- Sb2Ge3O9 in P6_3/m, sheet, layer count 1: MACE-MPA-0+D3(BJ) (machine-learned potential) enthalpy of formation -1.60 eV per atom
- SrY2B2O7 in R32: revTPSS (remark: doubtful: it includes the strain energy of another functional's geometry) enthalpy of formation -2.93 eV per atom
- PbSn2O3 in P2_1/m: rev-vdW-DF2 enthalpy of formation -1.40 eV per atom
- MoSeTe in R3m: SevenNet-0+D3(BJ) (machine-learned potential) enthalpy of formation -0.51 eV per atom